First-principles data

According to HSE06 hybrid DFT, wurtzite ZnO doped with In (8.33% of cation sites), charge-compensated by cation vacancies (4.17% of cation sites) (unstressed, disorder represented by a single Zn<sub>42</sub>In<sub>4</sub>O<sub>48</sub> quasirandom cell) (remark: not checked against measurements) has an electromechanical coupling kt² of 20.7 %.

At the HSE06 hybrid DFT level, wurtzite ZnO doped with Ga (12.5% of cation sites), charge-compensated by cation vacancies (6.25% of cation sites) (unstressed, disorder represented by a single Zn<sub>39</sub>Ga<sub>6</sub>O<sub>48</sub> quasirandom cell) (remark: not checked against measurements) shows an electromechanical coupling kt² of 8.3 %.